At the BEEF-vdW on rev-vdW-DF2 geometries level, an ordered monolayer of the phosphonic acid C11H23O3P (R-PO(OH)2 → RPO3H* + ½ H2, R = undec-10-enyl) on clean Pt(111) (5 × 10¹⁴ molecules/cm², 1 per cell) (remark: this kind of calculation missed its lab check; such changes were mostly too negative; includes a rearrangement of the surface) shows a ΔΦ of -1.72 eV.

According to rev-vdW-DF2, an ordered monolayer of the phosphonic acid C6H6F9O3P (R-PO(OH)2 → RPO3H* + H*, R = 1H,1H,2H,2H-perfluorohexyl, H* on a surface anion) on bare AlN(10-10) (2.59 molecules per nm², 2 per cell) (remark: this kind of calculation missed its lab check; such changes were mostly too negative; protons moved, so the layer isn't quite the equation's product) has a ΔΦ (vacuum level shift, no band bending) of 2.17 eV.

At the optB88-vdW on rev-vdW-DF2 geometries level, an ordered monolayer of the carboxylic acid C9H18O2 (R-COOH → RCOO* + ½ H2, R = octyl) on clean Rh(111) (4.6 × 10¹⁴ molecules/cm², 2 per cell) (remark: this kind of calculation missed its lab check; such changes were mostly too negative; noisy by about 0.05 eV) shows a ΔΦ of -1.60 eV.

According to rev-vdW-DF2, an ordered monolayer of the alcohol C8H18O (R-OH → RO* + H*, R = octyl, H* on a surface anion) on unmodified ZrO₂(1̄11) in the monoclinic phase (4.51 × 10¹⁴ molecules/cm², 2 per cell) (remark: this kind of calculation missed its lab check; such changes were mostly too negative; protons moved, so the layer isn't quite the equation's product) has a ΔΦ (vacuum level shift, no band bending) of -1.52 eV.

At the rev-vdW-DF2 level, an ordered monolayer of the silanetriol C12H25F3O3Si (O-H* + R-Si(OH)3 → O-Si(OH)2R* + H2O, R = 12,12,12-trifluorododecyl) on β-Si₃N₄(0001) terminated with 6.0 OH nm⁻² and 6.0 NH nm⁻² (2 × 10¹⁴ molecules/cm², 1 per cell) (remark: this kind of calculation missed its lab check; such changes were mostly too negative; the silanes aren't cross-linked) shows a ΔΦ (vacuum level shift, no band bending) of -0.28 eV.

At the BEEF-vdW on rev-vdW-DF2 geometries level, an ordered monolayer of the amine C4H11N (R-NH2 → RNH2*, R = butyl) on clean Ti(0001) (5.39 × 10¹⁴ molecules/cm², 2 per cell) (remark: this kind of calculation missed its lab check; r2SCAN+rVV10's magnetism here may be an artefact; such changes were mostly too negative; without spin, though the layer may be magnetic; its size may be too small, as electrons may leak into the layer) shows a ΔΦ of -2.68 eV.

At the r2SCAN+rVV10 on rev-vdW-DF2 geometries level, an ordered monolayer of the thiol C11H22S (R-SH → RS* + H*, R = undec-10-enyl, H* on a surface anion) on unmodified HfO₂(001) in the monoclinic phase (2.53 × 10¹⁴ molecules/cm², 2 per cell) (remark: this kind of calculation missed its lab check; such changes were mostly too negative; the surface may rebuild to a lower form; includes a rearrangement of the surface) shows a ΔΦ (vacuum level shift, no band bending) of -0.44 eV.

According to r2SCAN+rVV10 on rev-vdW-DF2 geometries, an ordered monolayer of the phosphonic acid C6H6F9O3P (R-PO(OH)2 → RPO3H* + ½ H2, R = 1H,1H,2H,2H-perfluorohexyl) on clean Cu(100) (3.16 × 10¹⁴ molecules/cm², 1 per cell) (remark: this kind of calculation missed its lab check; such changes were mostly too negative) has a ΔΦ of -0.42 eV.

At the optB88-vdW on rev-vdW-DF2 geometries level, an ordered monolayer of the thiol C18H38S (R-SH → RS* + H*, R = octadecyl, H* on a surface anion) on pristine RuO₂(110) (5.1 × 10¹⁴ molecules/cm², 2 per cell) (remark: this kind of calculation missed its lab check; r2SCAN+rVV10's magnetism here may be an artefact; such changes were mostly too negative; noisy by about 0.05 eV; without spin, though the layer may be magnetic) shows a ΔΦ of -2.07 eV.

According to rev-vdW-DF2, an ordered monolayer of the phosphonic acid C11H25O4P (R-PO(OH)2 → RPO3H* + ½ H2, R = 11-hydroxyundecyl) on clean Al(111) (4.15 × 10¹⁴ molecules/cm², 2 per cell) (remark: this kind of calculation missed its lab check; such changes were mostly too negative; a thicker slab binds a little more weakly) has a ΔΦ of -1.87 eV.

According to optB88-vdW on rev-vdW-DF2 geometries, an ordered monolayer of the thiol C10H5F17S (R-SH → RS* + H*, R = 1H,1H,2H,2H-perfluorodecyl, H* on a surface anion) on bare GaN(10-10) (2.03 molecules per nm², 1 per cell) (remark: this kind of calculation missed its lab check; such changes were mostly too negative) has a ΔΦ (vacuum level shift, no band bending) of 0.16 eV.

According to BEEF-vdW on rev-vdW-DF2 geometries, an ordered monolayer of the alcohol C8H18O (R-OH → RO* + ½ H2, R = octyl) on pristine TiN(100) (3.74 × 10¹⁴ molecules/cm², 1 per cell) (remark: this kind of calculation missed its lab check; such changes were mostly too negative) has a ΔΦ of 0.14 eV.

At the optB88-vdW on rev-vdW-DF2 geometries level, an ordered monolayer of the phosphonic acid C8H19O3P (R-PO(OH)2 → RPO3* + H2, R = octyl) on clean Ag(111) (4.63 × 10¹⁴ molecules/cm², 1 per cell) (remark: this kind of calculation missed its lab check; such changes were mostly too negative; noisy by about 0.05 eV) shows a ΔΦ of 0.48 eV.

At the r2SCAN+rVV10 on rev-vdW-DF2 geometries level, an ordered monolayer of the thiol C18H38S (R-SH → RS* + H*, R = octadecyl, H* on a surface anion) on bare rutile GeO₂(110) (3.74 × 10¹⁴ molecules/cm², 2 per cell) (remark: this kind of calculation missed its lab check; sensitive to the slab's thickness; such changes were mostly too negative) shows a ΔΦ (vacuum level shift, no band bending) of -1.84 eV.

According to r2SCAN+rVV10 on rev-vdW-DF2 geometries, an ordered monolayer of the carboxylic acid C9H18O2 (R-COOH → RCOO* + H*, R = octyl, H* on a surface anion) on α-Al₂O₃ (surface orientation (11̄02), no adsorbates) (2.74 × 10¹⁴ molecules/cm², 2 per cell) (remark: this kind of calculation missed its lab check; such changes were mostly too negative) has a ΔΦ (vacuum level shift, no band bending) of -0.99 eV.

At the BEEF-vdW on rev-vdW-DF2 geometries level, an ordered monolayer of the carboxylic acid C12H24O3 (R-COOH → RCOO* + H*, R = 11-hydroxyundecyl, H* on a surface anion) on bare rutile SnO₂(110) (3.11 × 10¹⁴ molecules/cm², 2 per cell) (remark: this kind of calculation missed its lab check; sensitive to the slab's thickness; such changes were mostly too negative) shows a ΔΦ (vacuum level shift, no band bending) of -2.43 eV.

At the BEEF-vdW on rev-vdW-DF2 geometries level, an ordered monolayer of the alkyne C14H26 (R-C≡CH → RCC* + ½ H2, R = dodecyl) on clean Au(111) (5.49 × 10¹⁴ molecules/cm², 2 per cell) (remark: this kind of calculation missed its lab check; such changes were mostly too negative; without the herringbone reconstruction) shows a ΔΦ of -2.05 eV.

At the optB88-vdW on rev-vdW-DF2 geometries level, an ordered monolayer of the phosphonic acid C18H39O3P (R-PO(OH)2 → RPO3H* + H*, R = octadecyl, H* on a surface anion) on bare tetragonal SrTiO3(001), SrO-ended (2.2 molecules per nm², 2 per cell) (remark: this kind of calculation missed its lab check; such changes were mostly too negative; protons moved, so the layer isn't quite the equation's product; includes a rearrangement of the surface) shows a ΔΦ (vacuum level shift, no band bending) of 1.96 eV.

According to rev-vdW-DF2, an ordered monolayer of the phosphonic acid C4H11O3P (R-PO(OH)2 → RPO3H* + H*, R = butyl, H* on a surface anion) on pristine MgO(100) (4.55 × 10¹⁴ molecules/cm², 2 per cell) (remark: this kind of calculation missed its lab check; such changes were mostly too negative; protons moved, so the layer isn't quite the equation's product; the molecules pull a cation off the surface, and may etch it) has a ΔΦ (vacuum level shift, no band bending) of -0.68 eV.

According to BEEF-vdW on rev-vdW-DF2 geometries, an ordered monolayer of the thiol C10H5F17S (R-SH → RS* + ½ H2, R = 1H,1H,2H,2H-perfluorodecyl) on pristine ZrN(100) (2.73 × 10¹⁴ molecules/cm², 2 per cell) (remark: this kind of calculation missed its lab check; such changes were mostly too negative) has a ΔΦ of 1.08 eV.

According to rev-vdW-DF2, an ordered monolayer of the alkene C13H27N (Si-H* + R-CH=CH2 → Si-CH2CH2R*, R = 11-aminoundecyl) on H-passivated Si(111) surface with one H per top-layer Si (3.91 × 10¹⁴ molecules/cm², 2 per cell) (remark: this kind of calculation missed its lab check; such changes were mostly too negative) has a ΔΦ (vacuum level shift, no band bending) of -1.52 eV.

According to r2SCAN+rVV10 on rev-vdW-DF2 geometries, an ordered monolayer of the amine C4H11N (R-NH2 → RNH2*, R = butyl) on bare Ta(110) (4.35 molecules per nm², 1 per cell) (remark: this kind of calculation missed its lab check; such changes were mostly too negative) has a ΔΦ of -2.95 eV.

According to BEEF-vdW on rev-vdW-DF2 geometries, an ordered monolayer of the phosphonic acid C4H11O3P (R-PO(OH)2 → RPO3H* + ½ H2, R = butyl) on pristine RuAl(110) (3.19 × 10¹⁴ molecules/cm², 2 per cell) (remark: this kind of calculation missed its lab check; r2SCAN+rVV10's magnetism here may be an artefact; such changes were mostly too negative) has a ΔΦ of -1.25 eV.

According to optB88-vdW on rev-vdW-DF2 geometries, an ordered monolayer of the amine C4H11N (R-NH2 → RNH2*, R = butyl) on pristine TiC(100) (3.57 × 10¹⁴ molecules/cm², 1 per cell) (remark: this kind of calculation missed its lab check; such changes were mostly too negative; noisy by about 0.05 eV) has a ΔΦ of -1.97 eV.